Si on C's site near the interface of nitrided SiO2 on 4H-SiC(11-20) (3.8 Å into the 4H-SiC from interface 2, at a site bonded to 4 Si) was studied in DFT-HSE06 (remark: one site in one model; one charge is only metastable; this method missed its lab check; includes rebonding), where its fixed-geometry +2 → +1 level above the valence-band edge of 4H-SiC equals 1.25 eV, its lattice relaxation energy following the vertical +2 → +1 transition equals 1.29 eV and its ΔQ between the relaxed geometries of charge states +2 and +1 equals 4.0 amu^½ Å.